DFT results

r2SCAN + a Boltzmann size-effect model gives hexagonal ReB2 (space group P63/mmc) (averaged over orientations, single crystal with fully diffuse surfaces) (remark: not checked against measurements; its bulk resistivity comes from a calculation that missed its lab check) a resistivity at 295 K for a film thickness of 5 nm of 23.4 micro-ohm cm, a resistivity at 295 K for a film thickness of 10 nm of 16.6 micro-ohm cm, a resistivity at 295 K for a film thickness of 20 nm of 12.9 micro-ohm cm and a resistivity at 295 K for a film thickness of 50 nm of 10.7 micro-ohm cm.
HSE06 on r2SCAN geometries gives an O atom (bonded to 3 In and 1 Zn; 2.61 Å from the defect) at an O vacancy holding two H (charge 0; as two H on metals; the missing O was bonded to 4 In and 1 Zn; nearest metals Zn at 1.7 Å, In at 2.4 Å, In at 2.6 Å, In at 2.7 Å and In at 2.7 Å) in a-InZnO (In:Zn = 5:1) (remark: such values missed their lab check; a learned potential made the glass) a ¹⁷O QCC (C_Q) of -2.65 MHz.
ωB97M-V//ωB97X-D3(BJ) gives the gas-phase protolysis Ru(C2H5)Cp(CO)2 + HN(CH3)2 → Ru(N(CH3)2)Cp(CO)2 + C2H6 an Eckart tunneling correction factor for the highest transition state at 100 °C of 6.9, an Eckart tunneling correction factor for the highest transition state at 200 °C of 2.8, an Eckart tunneling correction factor for the highest transition state at 300 °C of 1.9 and an Eckart tunneling correction factor for the highest transition state at 400 °C of 1.6.
PBEsol predicts that the band of the symmetric Si-H stretch of SiH3 bonded to Ge (one mode per cell) at the reacting site after the step SiH4(g) → SiH3* + H* (at the two atoms of one dimer (bare Si and bare Ge)) on otherwise H-covered Si(001)-2×1 (2.4 nm² cell) (remark: the product may have lower forms) has a harmonic wavenumber of 2131 cm-1.
r2SCAN+rVV10 predicts that the reaction Si(nPr)Cl3 → SiC3H7Cl2* + Cl* (Si(nPr)Cl3 = trichloro(propyl)silane) on amorphous Al2O3 with 7.2 OH per 100 Å² of surface (1.11 nm² cell) (remark: this method missed its lab check on barriers; includes a surface proton's move; one patch of a glass that a learned potential made; the slab has a lower form) has an energy barrier with respect to the adsorbed state of 0.55 eV.
a collision-limit estimate on PBE0-D3(BJ) gives the gas-phase reaction AuCl(CO) → AuCl + CO (remark: not checked against measurements) a log10(k∞,max/s⁻¹) at 200 °C of -7.6, a log10(k∞,max/s⁻¹) at 300 °C of -3.2 and a log10(k∞,max/s⁻¹) at 400 °C of -0.1.
PBE0-D3(BJ) predicts that gaseous HfCl4(C2H4) has a shortest Hf-Cl distance, centre to ligand of 2.305 angstrom, a largest Hf-Cl separation between central Hf and a ligand Cl of 2.323 angstrom, a Hf-C bond length (central atom to ligand) of 3.095 angstrom, a q_IAO of the central Hf of 1.22 e and a Bader partial charge on the Hf centre of 2.43 e.
PBE0-D3(BJ)//ωB97X-D3(BJ) predicts that the reactant complex of the gas-phase ligand exchange MoO2Br2 + Al(C2H5)3 → MoO2(C2H5)Br + Al(C2H5)2Br (singlet) (remark: not checked against measurements) has a H − H(separated reactants) at 298 K of -57.1 kJ/mol.
HSE06 on r2SCAN geometries gives an In atom (bonded to 6 O; 3.42 Å from the defect) at interstitial H (charge -1; as a hydroxyl; nearest metals In at 2.6 Å, Ga at 2.6 Å, Ga at 3.1 Å, In at 3.3 Å and Ga at 3.4 Å) in low-density amorphous structure of InGaZnO4 at 5.53 grams per cubic centimetre (remark: such values missed their lab check, which had only other elements; a learned potential made the glass; metals trap two of the electrons, and in HSE06 such forms are almost never as stable as charge +1) a quadrupole coupling constant C_Q of ¹¹⁵In of 199 MHz.
HISS predicts that near-interface H interstitial in Si4O5N2/Si(001) (1.9 Å into the amorphous Si4O5N2 from interface 2, bonded to 1 N at charge +1, bonded to 1 Si at charge -1, Fermi level at the VBM of Si, against H2 molecules) (remark: one site in one model; not checked against measurements) has a formation energy for a defect charge of +1 of -0.44 eV and a formation energy for a defect charge of 0 of 1.16 eV.
r2SCAN+rVV10 predicts that the reaction Si-N + H2O → Si-OH + H-N of one molecule with one Si-N bond in hydrogenated amorphous silicon carbonitride (a-SiCN:H, 39 at.% H, Si36N22C28H54 cell) (at one 1.77 Å bond picked as typical, with the attacked Si bonded to 1 N and 3 C, and the leaving N to 3 Si at angles of 113° and 119° to the bond) (remark: this method missed its lab check on reaction energies; the glass is a bond-switching model) has a Gibbs energy of reaction ΔrG (25 °C, all partial pressures 1 bar) of 0.90 eV, a Gibbs energy of reaction ΔrG (400 °C, all partial pressures 1 bar) of 1.53 eV and a Gibbs energy of reaction ΔrG (900 °C, all partial pressures 1 bar) of 2.33 eV.
PBE0-D3(BJ)/SMD//B3LYP-D4 predicts that the splitting of Ga(OH)2(H2O)-NHGa(OH)2(H2O) (model cluster for GaN) at its Ga–N bond by the HF2⁻ anion together with the NH4⁺ cation in aqueous medium (3 further explicit waters, etchant at 1 mol/L, its parts already together, a path on which the metal first binds the new group) (remark: this method missed its lab check; the metal has fewer neighbors than in many solids, so may react far more easily than its film; the metal may hold too few waters; ωB97M-V's barriers on metals are below measured ones; forms with a further bridge, which can be much lower, were left out) has an overall free-energy barrier ΔG‡ (25 °C, largest climb from the reactants or any earlier minimum, even an off-pathway one) of 53.4 kJ/mol and a log10 of the reaction rate per bond in 1/s from the Eyring equation at 25 °C with the preassociated etchant complex at 1 M of 3.4.